Computed values

- Ge in Fd-3m, Na interstitial at the Lomer dislocation, Burgers vector 1/2⟨110⟩, line along ⟨110⟩, glide plane (001), core structure: 5/7 ring, one defect per 16.1 Å of line: DFT (r2SCAN) (remark: the crystal between the cell's cores is strongly sheared) distance from Na to its nearest atom (at the core, charge +1) 2.95 Å, Löwdin charge of Na (at the core, charge +1) 0.76 e, distance of its best site from the core's centre (charge +1) 0.0 Å, excess Voronoi volume of its best site in the clean core (charge +1) 9.0 %